Calculated properties

According to optB88-vdW on rev-vdW-DF2 geometries, an ordered monolayer of the carboxylic acid C5H10O2 (R-COOH → RCOO* + ½ H2, R = butyl) on Au(111) (clean surface) (3.92 molecules per nm², 2 per cell) (remark: not checked against measurements; without the herringbone reconstruction) has a reaction energy per molecule (from the uncoated surface and the gas, negative if favourable) of -0.23 eV.